Q: What does DFT-HSE06 give for Cu on Si's site in 4H-SiC [P63mc] (4H polytype, charge -2, spin 1/2, on the hexagonal site of Si, about Cs symmetry, nucleus: C with 3 Si at 1.82 to 1.85 Å and 1 Cu at 2.01 Å, 2.01 Å from the atom with the most spin, mean of 2 alike)?
A: The ¹³C hyperfine tensor eigenvalue with the smallest absolute value is 25.1 MHz, the principal ¹³C hyperfine coupling constant of intermediate magnitude is 25.4 MHz, the ¹³C hyperfine principal value Azz (largest in magnitude) is 77.4 MHz and the core polarisation term of the ¹³C isotropic HFCC is -19.1 MHz.

Q: What does DFT-HSE06 give for an Al substitutional in diamond (C) (charge +1, spin 1, about C3v symmetry, nucleus: C with 4 C at 1.49 to 1.56 Å, 1.49 Å from the atom with the most spin, mean of 3 alike) (remark: probably depends on the cell's size)?
A: The ¹³C hyperfine tensor eigenvalue with the smallest absolute value is -2.12 MHz, the principal ¹³C hyperfine coupling constant of intermediate magnitude is -5.97 MHz, the ¹³C hyperfine principal value Azz (largest in magnitude) is -6.14 MHz and the core polarisation term of the ¹³C isotropic HFCC is -0.86 MHz.